Relaxed structures from a DFT study of these cases:
- an O vacancy with added Se near the interface of amorphous Al2O3 on amorphous InGaZnO4
- an O vacancy near the interface of amorphous Al2O3 on amorphous InGaZnO4

They can include metastable forms and reference structures, such as a clean host or a free molecule. Learned potentials proposed many of the starting structures, and made any amorphous part.

A periodic cell (Al52Ga20In20O157SeZn20, charge +1, net moment 1 μB), relaxed in r2SCAN:
270
Lattice="11 0 0 0 11 0 0 0 25.6374" pbc="T T T"
O 7.568 9.497 0.229
O 0.272 9.931 0.241
Ga 8.292 3.764 0.311
In 2.566 3.962 0.496
O 5.686 7.201 0.647
Zn 6.959 0.275 0.695
Zn 3.555 0.553 0.685
In 9.406 9.105 1.045
Ga 5.686 5.316 1.06
O 8.958 5.342 1.091
In 3.563 7.522 1.092
O 5.845 3.252 1.17
In 10.939 6.157 1.171
O 1.381 7.736 1.152
O 3.834 5.391 1.337
O 9.087 2.672 1.603
Zn 10.989 2.912 1.645
O 3.326 9.846 1.623
O 0.411 0.986 1.744
O 3.093 2.216 1.651
Zn 1.451 9.664 1.842
O 0.923 4.496 2.179
O 5.812 0.306 2.362
O 8.765 10.636 2.433
O 9.627 7.564 2.531
Ga 5.758 2.14 2.561
O 6.381 5.58 2.847
Zn 8.435 5.835 2.938
Ga 10.34 0.326 3.065
O 4.274 7.719 3.087
Ga 2.821 2.04 3.441
Zn 8.832 2.9 3.49
O 0.368 9.751 3.49
In 4.239 9.903 3.514
O 1.024 6.726 3.727
O 7.129 2.138 3.812
O 4.57 2.713 3.888
Zn 4.94 4.728 3.921
Ga 1.303 4.884 3.979
Ga 10.715 8 3.968
In 7.345 10.95 4.097
O 2.9 0.404 4.235
O 9.371 4.567 4.234
In 6.029 7.349 4.241
O 1.586 3.019 4.331
Zn 2.855 7.122 4.263
O 10.071 1.479 4.472
O 6 9.414 4.476
O 3.171 5.192 4.576
O 7.92 6.906 4.956
Zn 1.554 10.206 5.027
O 2.906 8.849 5.106
O 8.73 10.065 5.432
Ga 5.731 2.472 5.465
O 6.154 4.291 5.481
Zn 0.12 2.939 5.635
O 10.636 8.148 5.773
O 6.607 0.947 5.929
O 0.83 4.913 5.926
In 8.285 5.006 5.924
O 5.015 6.849 6.045
In 9.743 0.534 6.44
In 2.777 4.088 6.411
In 8.634 8.241 6.537
O 4.17 2.397 6.588
Zn 0.266 6.555 6.733
O 0.787 10.759 6.725
In 3.848 8.299 6.89
Zn 2.77 0.953 6.997
O 9.743 2.612 7.022
O 1.514 2.508 7.131
Zn 5.646 5.391 7.226
O 4.137 10.418 7.237
O 9.366 6.321 7.365
O 1.722 7.697 7.614
In 6.35 10.815 7.605
O 7.422 4.385 7.722
O 7.029 8.82 7.747
Ga 0.805 9.31 7.887
O 8.424 0.417 8.112
O 4.021 4.553 8.065
In 8.066 2.54 8.474
Ga 4.406 2.699 8.54
O 6.064 1.856 8.648
O 10.11 9.098 8.636
In 0.201 3.031 8.717
Zn 8.449 5.529 8.969
O 4.169 8.341 8.989
O 3.312 1.163 9.077
O 5.967 6.145 9.071
Ga 3.861 10.247 9.132
O 1.951 9.79 9.341
O 10.918 1.173 9.631
O 9.39 3.819 9.612
Zn 2.288 7.653 9.59
In 6.281 8.145 9.595
O 5.683 10.342 9.751
O 1.645 3.931 9.88
In 9.357 10.902 9.938
Zn 1.641 0.548 10.104
Ga 4.671 5.287 10.075
Ga 9.973 7.944 10.124
O 8.322 7.096 10.18
O 4.482 3.425 10.347
O 0.491 6.989 10.345
Zn 6.112 1.182 10.508
O 8.058 1.463 10.584
O 3.265 6.402 10.713
Ga 2.809 3.058 11.109
O 9.777 9.393 11.32
In 1.052 5.338 11.452
In 9.208 2.82 11.631
O 2.183 1.436 11.696
O 5.656 5.918 11.695
Zn 7.66 6.305 11.916
O 3.349 9.215 11.892
Ga 4.268 7.404 11.985
O 5.884 8.447 12.001
O 5.284 1.053 12.194
O 10.976 3.63 12.152
O 2.568 4.278 12.425
O 8.383 4.611 12.43
Zn 4.978 10.214 12.383
O 10.127 1.147 12.855
Ga 0.969 1.329 13.071
Ga 9.801 8.973 13.126
O 8.33 7.767 13.205
Se 5.57 4.219 13.307
Ga 2.22 9.162 13.33
O 0.554 8.272 13.444
Ga 5.974 1.917 13.614
O 0.561 5.623 13.628
O 3.405 7.124 13.57
Zn 3.463 5.135 13.785
Ga 6.721 8.438 13.789
O 7.773 2.302 13.902
Al 0.084 3.98 13.887
O 1.546 10.806 13.937
Al 8.027 4.142 14.084
O 6.289 10.195 14.09
O 1.072 2.621 14.361
O 9.511 9.946 14.633
Al 0.611 6.969 14.681
In 9.334 1.082 14.848
O 9.606 3.841 14.879
O 3.087 9.195 15.046
O 7.568 5.586 15.068
O 5.763 7.592 15.228
O 5.334 1.469 15.333
Al 3.646 7.519 15.419
O 4.103 5.751 15.638
O 10.212 7.262 15.678
Al 1.994 10.466 15.685
Al 6.208 10.943 15.688
Al 5.869 5.716 15.789
O 1.952 6.764 15.756
O 3.086 3.474 15.859
Al 1.424 2.553 16.134
Al 9.847 9.008 16.131
O 7.844 0.319 16.246
Al 8.657 6.525 16.154
O 2.312 1.046 16.307
Al 2.446 5.091 16.302
Al 4.606 2.76 16.403
O 0.732 4.287 16.416
O 8.188 8.284 16.387
O 0.503 9.699 16.383
O 10.59 1.886 16.475
O 5.842 4.058 16.622
Al 9.91 3.597 16.729
O 5.526 9.764 16.79
Al 6.515 8.233 16.948
O 8.132 2.798 17.249
O 8.96 5.135 17.233
O 3.948 7.726 17.348
O 6.682 6.389 17.352
Al 7.312 4.302 17.602
O 2.751 10.188 17.668
Al 7.922 1.155 17.806
O 4.339 1.962 17.932
Al 4.221 9.358 17.904
O 2.586 5.259 18.028
O 1.573 2.564 18.132
Al 1.002 9.601 18.096
Al 2.667 1.076 18.17
Al 2.769 6.936 18.444
O 10.179 9.099 18.523
O 10.321 3.495 18.572
Al 1.128 4.325 18.624
O 1.383 7.977 18.604
O 6.499 0.529 18.658
Al 10.913 1.79 18.715
O 6.724 8.501 18.725
O 9.349 0.807 18.774
O 0.891 0.202 18.866
O 0.096 5.768 18.88
Al 9.451 5.055 19.236
Al 7.193 6.784 19.159
O 7.446 4.744 19.318
O 8.929 6.85 19.339
Al 10.691 7.446 19.287
Al 5.144 1.517 19.49
O 4.563 9.363 19.674
Al 9.49 10.291 19.667
Al 6.393 9.969 19.826
O 3.385 0.885 19.887
O 3.466 6.793 20.045
O 1.827 4.28 20.376
O 5.948 6.396 20.366
O 0.448 1.903 20.499
O 6.003 2.809 20.465
O 8.008 10.168 20.527
Al 0.974 0.191 20.756
Al 6.151 4.628 20.796
Al 4.863 7.774 20.815
O 5.598 0.36 20.905
O 2.078 9.772 20.867
O 9.762 4.732 20.962
O 0.117 7.481 21.012
Al 3.769 10.477 20.986
Al 2.937 5.478 21.092
O 10.452 10.348 21.1
Al 1.286 3.021 21.499
O 6.223 8.786 21.491
O 4.372 4.568 21.636
Al 6.61 1.673 21.835
Al 0.064 5.792 21.834
Al 1.673 8.185 21.796
O 3.625 8.315 22.05
O 1.833 6.303 22.2
Al 7.606 9.633 22.166
O 8.271 2.356 22.262
O 7.187 4.866 22.306
Al 8.872 4.209 22.408
O 2.681 2.467 22.511
O 1 0.458 22.568
O 0.426 3.994 22.659
O 3.879 10.971 22.782
Al 4.138 3.372 22.923
Al 10.609 10.242 22.898
O 7.007 0.121 23.037
O 9.068 9.089 23.021
O 5.61 2.406 23.138
O 9.787 5.949 23.111
Al 2.468 0.87 23.328
O 0.767 8.858 23.293
O 5.026 6.468 23.575
Al 6.575 5.779 23.705
Al 4.146 7.938 23.666
Al 9.278 7.469 23.781
Al 5.36 10.858 23.764
Al 8.7 1.731 23.883
O 9.996 0.547 24.206
O 9.309 3.555 24.221
O 7.576 7.181 24.203
O 5.36 9.151 24.271
Al 0.091 3.962 24.35
O 4.055 3.495 24.689
O 2.829 8.065 24.794
O 2.149 0.553 24.988
Al 5.712 2.667 25.025
Al 1.042 8.404 25.028
O 6.684 4.625 25.09
O 7.5 1.973 25.192
O 0.994 5.178 25.223
O 10.265 7.675 25.245
Al 6.557 8.24 25.21
O 5.202 0.835 25.252
O 0.592 2.602 25.354
Al 0.441 0.766 25.509

A periodic cell (Al52Ga20In20O157SeZn20, charge +2), relaxed in r2SCAN:
270
Lattice="11 0 0 0 11 0 0 0 25.6374" pbc="T T T"
O 7.58 9.512 0.208
Ga 8.312 3.766 0.304
O 0.281 9.945 0.253
In 2.584 3.957 0.505
Zn 7.016 0.294 0.728
Zn 3.587 0.535 0.687
O 5.696 7.215 0.659
Ga 5.704 5.323 1.042
In 9.406 9.11 1.033
O 8.985 5.339 1.084
In 3.57 7.516 1.091
O 5.867 3.255 1.169
In 10.951 6.171 1.179
O 1.391 7.743 1.165
O 3.855 5.378 1.372
O 9.084 2.663 1.603
Zn 10.977 2.922 1.639
O 3.114 2.203 1.655
O 3.297 9.864 1.653
O 0.422 1.001 1.755
Zn 1.429 9.658 1.868
O 0.915 4.492 2.178
O 5.785 0.298 2.358
O 8.71 10.674 2.387
Ga 5.692 2.131 2.538
O 9.578 7.585 2.534
O 6.373 5.59 2.833
Zn 8.417 5.844 2.909
Ga 10.289 0.351 3.023
O 4.226 7.72 3.085
Ga 2.779 2.026 3.432
Zn 8.768 2.907 3.471
O 0.29 9.761 3.482
In 4.18 9.897 3.545
O 0.935 6.726 3.736
O 7.067 2.138 3.807
Zn 4.852 4.736 3.82
O 4.523 2.713 3.877
Ga 1.21 4.879 3.978
Ga 10.64 8.015 3.993
In 7.29 10.94 4.075
O 9.336 4.566 4.209
Zn 2.788 7.111 4.227
In 5.998 7.351 4.202
O 2.868 0.422 4.3
O 1.549 2.999 4.339
O 9.998 1.471 4.453
O 3.09 5.179 4.527
O 5.945 9.415 4.491
O 7.873 6.907 4.962
Zn 1.476 10.225 5.002
O 2.803 8.844 5.081
Ga 5.732 2.468 5.418
O 6.09 4.305 5.404
O 8.664 10 5.386
Zn 0.058 2.883 5.613
O 10.582 8.139 5.812
O 6.617 0.955 5.947
O 0.735 4.861 5.91
In 8.236 4.997 5.889
O 4.909 6.848 5.946
In 2.705 4.021 6.311
In 9.653 0.479 6.385
O 4.164 2.367 6.555
In 8.56 8.212 6.555
Zn 0.179 6.494 6.73
O 0.687 10.732 6.703
In 3.732 8.242 6.849
Zn 2.751 0.912 6.921
O 9.748 2.504 7.046
Zn 5.513 5.301 7.029
O 1.487 2.459 7.118
O 4.103 10.369 7.212
O 9.277 6.289 7.372
O 7.428 4.22 7.624
O 1.643 7.623 7.598
In 6.26 10.799 7.601
O 6.959 8.824 7.78
Ga 0.704 9.226 7.788
O 3.866 4.538 7.982
O 8.37 0.342 8.097
In 8.027 2.445 8.466
Ga 4.342 2.651 8.479
O 10.041 9.024 8.628
O 6 1.772 8.677
In 0.169 2.998 8.673
O 5.918 5.967 8.787
Zn 8.318 5.425 8.938
O 4.061 8.261 8.937
O 3.217 1.135 9.025
Ga 3.748 10.196 9.085
O 1.841 9.785 9.24
In 6.162 7.929 9.477
O 9.336 3.731 9.61
Zn 2.178 7.635 9.612
Ga 4.513 5.333 9.839
O 10.768 1.248 9.871
O 5.471 10.288 9.897
In 9.288 10.765 9.889
O 1.484 3.814 10.039
Zn 1.54 0.52 10.051
Ga 9.932 7.836 10.114
O 4.391 3.454 10.211
O 8.29 6.991 10.169
O 0.454 6.917 10.373
Zn 6.085 1.196 10.554
O 8.034 1.339 10.637
O 3.141 6.309 10.718
Ga 2.821 2.985 11.091
O 5.666 6.623 11.172
O 9.736 9.302 11.308
In 9.531 2.531 11.464
In 1.138 5.325 11.558
O 2.183 1.352 11.658
O 3.101 9.154 11.704
Ga 4.217 7.536 11.937
Zn 7.492 6.609 11.979
Zn 4.66 10.338 11.964
O 5.217 1.097 12.256
O 10.569 3.999 12.347
O 2.702 4.126 12.498
O 5.588 8.773 12.503
O 7.603 4.686 12.575
Se 5.822 4.003 12.658
O 10.226 1.067 12.871
Ga 1.064 1.246 13.109
Ga 9.784 8.969 13.131
O 8.203 7.905 13.285
Ga 2.222 9.111 13.325
O 0.541 8.259 13.446
O 3.406 7.119 13.523
Zn 3.815 5.148 13.595
Ga 6.207 1.448 13.738
O 0.826 5.619 13.697
O 7.857 2.265 14.016
Ga 6.654 8.752 13.963
O 1.615 10.759 13.971
Al 0.129 4.065 14.064
Al 8.008 4.062 14.212
O 1.052 2.593 14.313
O 6.611 10.571 14.346
O 9.566 9.945 14.649
Al 0.693 6.993 14.707
In 9.428 1.043 14.909
O 9.585 3.975 14.94
O 3.156 9.189 15.014
O 7.475 5.53 15.123
O 5.786 7.691 15.343
Al 3.715 7.529 15.384
O 5.478 1.565 15.492
O 4.176 5.729 15.489
O 10.233 7.247 15.631
Al 2.073 10.438 15.719
O 3.128 3.471 15.836
O 2.029 6.825 15.803
Al 5.872 5.795 15.933
Al 6.36 0.097 16.033
Al 1.467 2.567 16.096
Al 8.675 6.523 16.113
Al 9.889 9.002 16.136
O 0.749 4.314 16.182
Al 2.473 5.099 16.204
O 2.321 1.05 16.307
O 8.235 8.277 16.407
O 0.549 9.68 16.39
O 8.058 0.326 16.454
O 10.622 1.944 16.481
Al 4.643 2.828 16.456
O 5.833 4.141 16.745
Al 9.937 3.652 16.754
O 5.579 9.797 16.885
Al 6.577 8.27 17.02
O 8.174 2.88 17.29
O 9.001 5.204 17.265
O 6.72 6.43 17.438
O 4.005 7.705 17.351
O 2.788 10.188 17.637
Al 7.346 4.378 17.662
Al 8.036 1.266 17.935
Al 4.236 9.339 17.923
O 4.34 2.004 17.962
O 2.599 5.255 17.95
O 1.612 2.626 18.1
Al 1.035 9.628 18.108
Al 2.692 1.105 18.168
Al 2.786 6.927 18.415
O 6.539 0.612 18.635
O 10.402 3.558 18.565
O 1.432 8.009 18.621
O 10.228 9.147 18.558
Al 10.991 1.847 18.742
Al 1.215 4.354 18.705
O 6.811 8.542 18.781
O 0.962 0.248 18.856
O 9.434 0.907 18.901
O 0.175 5.804 18.912
Al 7.268 6.829 19.23
Al 9.518 5.103 19.266
Al 10.752 7.487 19.323
O 7.519 4.789 19.375
O 9.002 6.888 19.397
Al 5.163 1.563 19.502
O 4.599 9.381 19.681
Al 9.535 10.335 19.702
Al 6.43 10.003 19.85
O 3.408 0.905 19.893
O 3.511 6.791 20.016
O 1.92 4.296 20.402
O 5.997 6.431 20.404
O 0.536 1.948 20.504
O 6.038 2.844 20.474
O 8.044 10.235 20.548
Al 1.035 0.226 20.767
Al 6.195 4.659 20.823
Al 4.896 7.801 20.811
O 5.633 0.395 20.892
O 2.123 9.795 20.879
O 9.834 4.742 20.981
O 0.166 7.51 21.045
Al 3.808 10.507 20.99
Al 3 5.52 21.121
O 10.513 10.378 21.114
Al 1.356 3.047 21.534
O 6.256 8.829 21.494
O 4.427 4.603 21.665
Al 6.645 1.7 21.844
Al 1.714 8.214 21.816
Al 0.114 5.818 21.867
O 3.659 8.307 22.053
O 1.882 6.328 22.218
Al 7.645 9.663 22.179
O 8.309 2.375 22.261
O 7.234 4.887 22.323
Al 8.915 4.228 22.417
O 2.742 2.483 22.531
O 1.046 0.496 22.576
O 0.493 4.026 22.681
O 3.923 10.984 22.784
Al 4.185 3.404 22.945
Al 10.655 10.271 22.909
O 7.035 0.146 23.044
O 9.107 9.11 23.021
O 5.65 2.432 23.148
O 9.821 5.966 23.124
Al 2.517 0.886 23.343
O 0.81 8.893 23.309
O 5.054 6.475 23.61
Al 6.61 5.794 23.717
Al 4.167 7.941 23.676
Al 9.303 7.488 23.783
Al 5.396 10.864 23.778
Al 8.732 1.743 23.881
O 10.033 0.566 24.207
O 9.348 3.566 24.221
O 7.603 7.199 24.21
O 5.374 9.159 24.274
Al 0.127 3.979 24.364
O 4.089 3.512 24.708
O 2.847 8.07 24.804
O 2.177 0.554 24.996
Al 5.739 2.665 25.032
Al 1.062 8.421 25.04
O 6.715 4.641 25.099
O 7.53 1.986 25.189
O 1.026 5.194 25.241
O 10.289 7.688 25.248
Al 6.567 8.248 25.212
O 5.231 0.843 25.26
O 0.629 2.615 25.366
Al 0.471 0.777 25.515

A periodic cell (Al52Ga20In20O157SeZn20, charge +2), relaxed in r2SCAN:
270
Lattice="11 0 0 0 11 0 0 0 25.6374" pbc="T T T"
O 7.544 9.487 0.232
O 0.254 9.923 0.236
Ga 8.289 3.741 0.307
In 2.556 3.95 0.501
Zn 6.954 0.269 0.706
Zn 3.551 0.54 0.685
O 5.667 7.196 0.662
In 9.385 9.093 1.028
Ga 5.68 5.308 1.061
O 8.94 5.324 1.083
In 10.917 6.144 1.14
In 3.547 7.497 1.112
O 5.838 3.25 1.174
O 1.367 7.725 1.163
O 3.827 5.372 1.361
O 9.097 2.659 1.608
O 0.412 0.979 1.743
O 3.114 2.191 1.681
Zn 10.997 2.914 1.657
O 3.284 9.886 1.702
Zn 1.414 9.652 1.833
O 0.921 4.519 2.162
O 5.786 0.295 2.391
O 8.725 10.635 2.412
O 9.603 7.548 2.516
Ga 5.709 2.135 2.554
O 6.371 5.585 2.855
Zn 8.417 5.819 2.923
Ga 10.3 0.333 3.029
O 4.26 7.718 3.111
Ga 2.817 2.036 3.463
Zn 8.809 2.909 3.482
O 0.318 9.743 3.472
In 4.202 9.907 3.565
O 7.096 2.155 3.801
O 1.01 6.72 3.772
O 4.559 2.72 3.911
Zn 4.934 4.732 3.926
Ga 1.296 4.879 3.974
Ga 10.674 7.981 3.953
In 7.312 10.937 4.081
O 1.519 3.01 4.245
O 9.366 4.569 4.234
Zn 2.839 7.117 4.275
In 6.018 7.349 4.261
O 2.891 0.466 4.449
O 10.027 1.463 4.453
O 5.951 9.42 4.542
O 3.166 5.183 4.602
O 7.913 6.918 4.963
Zn 1.451 10.134 5.024
O 2.886 8.863 5.108
Ga 5.813 2.5 5.437
O 8.682 10.026 5.412
O 6.182 4.324 5.491
Zn 0.132 2.893 5.591
O 10.63 8.15 5.761
O 6.669 0.965 5.933
In 8.282 5.019 5.921
O 0.842 4.877 5.953
O 5.032 6.854 6.1
In 9.694 0.506 6.394
In 2.796 4.113 6.455
In 8.631 8.229 6.543
Zn 2.915 0.944 6.563
O 4.249 2.442 6.58
Zn 0.282 6.55 6.693
O 0.694 10.73 6.697
In 3.865 8.341 6.877
O 1.595 2.413 7.015
O 9.765 2.583 7
O 4.166 10.476 7.226
Zn 5.676 5.412 7.296
O 9.387 6.319 7.35
O 1.732 7.706 7.58
In 6.39 10.813 7.597
O 7.436 4.411 7.757
O 7.037 8.814 7.777
Ga 0.79 9.31 7.864
O 8.451 0.408 8.119
O 4.051 4.552 8.111
In 8.093 2.543 8.472
Ga 4.438 2.648 8.509
O 6.106 1.819 8.614
In 0.252 2.908 8.599
O 10.117 9.084 8.66
Zn 8.547 5.516 8.969
O 4.17 8.396 8.97
Ga 3.868 10.326 9.113
O 3.361 1.199 9.238
O 5.975 6.143 9.227
O 1.959 9.79 9.302
Zn 2.329 7.687 9.531
O 9.483 3.803 9.569
In 6.256 8.165 9.611
O 10.907 1.182 9.715
O 1.709 3.778 9.758
O 5.691 10.34 9.8
In 9.353 10.882 9.948
Zn 1.613 0.48 10.13
Ga 4.67 5.199 10.107
Ga 10.028 7.934 10.14
O 8.393 7.061 10.197
O 4.58 3.345 10.326
O 0.573 6.993 10.321
Zn 6.137 1.206 10.496
O 8.087 1.486 10.589
O 3.339 6.432 10.702
Ga 2.891 2.869 10.995
In 1.183 5.25 11.215
O 9.835 9.382 11.347
In 9.296 2.866 11.571
O 2.155 1.36 11.73
O 5.725 5.482 11.84
Zn 7.739 6.278 11.895
O 3.329 9.301 11.935
Ga 4.12 7.531 11.985
O 5.844 8.252 11.979
O 5.303 1.115 12.189
O 10.911 3.94 12.182
O 2.686 4.228 12.19
O 8.273 4.537 12.411
Zn 4.975 10.264 12.416
O 10.136 1.284 12.874
Ga 0.984 1.29 13.13
Ga 9.815 8.921 13.147
O 8.314 7.755 13.182
Se 5.433 4.448 13.31
Ga 2.195 9.13 13.393
O 0.549 8.171 13.476
Ga 5.974 2.059 13.558
O 3.334 7.187 13.585
Zn 3.121 5.179 13.75
Ga 6.696 8.389 13.775
Al 0.168 4.024 13.912
O 1.068 5.504 13.94
O 7.736 2.385 13.987
O 6.248 10.155 14.026
O 1.466 10.752 13.987
Al 8.088 4.171 14.105
O 1.135 2.644 14.337
O 9.52 9.947 14.616
In 9.307 1.087 14.844
Al 0.679 6.955 14.809
O 9.675 3.957 14.868
O 7.559 5.602 15.05
O 3.112 9.229 15.069
O 5.304 1.522 15.247
O 5.741 7.601 15.223
Al 3.659 7.552 15.476
O 4.069 5.775 15.619
Al 6.165 10.968 15.614
O 10.188 7.236 15.665
Al 1.99 10.457 15.737
Al 5.844 5.739 15.773
O 3.08 3.494 15.866
O 1.973 6.887 15.959
Al 1.426 2.564 16.142
Al 9.841 9.001 16.123
O 7.797 0.329 16.2
Al 8.621 6.528 16.183
O 2.313 1.056 16.305
Al 2.455 5.121 16.33
O 10.58 1.912 16.398
Al 4.587 2.761 16.401
O 8.176 8.302 16.368
O 0.492 9.679 16.402
O 0.747 4.292 16.498
O 5.836 4.063 16.565
Al 9.918 3.609 16.734
O 5.515 9.802 16.758
Al 6.501 8.263 16.948
O 8.121 2.786 17.223
O 8.944 5.123 17.23
O 6.696 6.405 17.324
O 4.014 7.746 17.381
Al 7.299 4.286 17.586
O 2.738 10.185 17.661
Al 7.907 1.141 17.784
O 4.345 1.951 17.92
Al 4.234 9.393 17.914
O 1.556 2.546 18.143
O 2.616 5.256 18.057
Al 0.985 9.59 18.122
Al 2.658 1.075 18.18
Al 2.778 6.951 18.433
O 10.17 9.088 18.535
O 10.299 3.478 18.575
Al 1.127 4.329 18.606
O 1.386 7.98 18.64
O 6.497 0.525 18.66
O 9.348 0.791 18.741
O 6.718 8.515 18.717
Al 10.907 1.79 18.765
O 0.885 0.197 18.881
O 0.083 5.762 18.871
Al 9.438 5.048 19.235
Al 7.181 6.788 19.151
O 7.419 4.741 19.298
O 8.916 6.843 19.326
Al 10.684 7.436 19.297
Al 5.146 1.518 19.492
O 4.562 9.38 19.681
Al 9.483 10.287 19.67
Al 6.391 9.973 19.839
O 3.388 0.888 19.883
O 3.461 6.805 20.047
O 1.816 4.276 20.371
O 5.943 6.403 20.363
O 0.437 1.894 20.524
O 5.993 2.813 20.465
O 8.004 10.177 20.536
Al 0.967 0.181 20.776
Al 6.137 4.632 20.793
Al 4.853 7.777 20.82
O 5.597 0.368 20.912
O 2.079 9.773 20.876
O 9.747 4.729 20.959
O 0.099 7.474 21.022
Al 3.767 10.485 20.994
Al 2.928 5.479 21.078
O 10.443 10.344 21.106
Al 1.284 3.025 21.502
O 6.218 8.791 21.491
O 4.362 4.571 21.637
Al 6.6 1.681 21.838
Al 0.055 5.784 21.837
Al 1.669 8.176 21.794
O 3.618 8.31 22.061
O 1.826 6.297 22.195
Al 7.602 9.635 22.173
O 8.262 2.355 22.263
O 7.175 4.864 22.304
Al 8.863 4.207 22.41
O 2.673 2.464 22.515
O 0.994 0.445 22.584
O 0.414 3.992 22.656
O 3.878 10.974 22.788
Al 4.128 3.375 22.926
Al 10.602 10.23 22.906
O 7.008 0.125 23.049
O 9.06 9.083 23.028
O 5.601 2.409 23.144
O 9.773 5.936 23.113
Al 2.464 0.867 23.337
O 0.764 8.847 23.295
O 5.015 6.465 23.597
Al 6.564 5.77 23.706
Al 4.134 7.935 23.677
Al 9.264 7.458 23.777
Al 5.359 10.855 23.772
Al 8.685 1.717 23.88
O 9.989 0.542 24.211
O 9.306 3.541 24.225
O 7.565 7.17 24.212
Al 0.087 3.952 24.348
O 5.349 9.149 24.276
O 4.041 3.486 24.697
O 2.827 8.074 24.82
O 2.145 0.541 24.997
Al 5.706 2.669 25.027
Al 1.035 8.396 25.027
O 6.671 4.612 25.089
O 7.495 1.969 25.201
O 0.993 5.175 25.208
O 10.257 7.664 25.241
Al 6.537 8.227 25.212
O 5.202 0.829 25.266
O 0.603 2.601 25.361
Al 0.433 0.763 25.505
